As measured, CuI (marshite, F-43m) has a formation enthalpy of -67.8 kJ/mol (298 K). Within PBE+D3(BJ), CuI (Fm-3m) is found to have a ΔEf of -0.1 eV/atom.
BaSnO2S (P4/mmm) was studied in DFT (PBEsol), where its ΔEf equals -1.7 eV/atom.
Mn2NiSi (I-4m2) was studied in PET-OMat-S (machine-learned potential), where its ΔEf equals -0.3 eV/atom.
Zr3Si3N8 (R3) was studied in DFT (PBEsol) (remark: doubtful: it includes the strain energy of another functional's geometry), where its ΔEf equals -1.4 eV/atom.
Zn3In2O6 (R3m) was studied in SevenNet-l3i5 (machine-learned potential), where its ΔEf equals -1.4 eV/atom.
Fe3Ni2 (P4/mmm) was studied in SevenNet-0 (machine-learned potential), where its ΔEf equals 0.0 eV/atom.
TaIrTe4 (Pmn21) was studied in rev-vdW-DF2 (remark: doubtful: it includes the strain energy of another functional's geometry), where its ΔEf equals -0.3 eV/atom.
Within DFT (PBEsol), Zr3SiO8 (P2/m) is found to have a ΔEf of -3.2 eV/atom.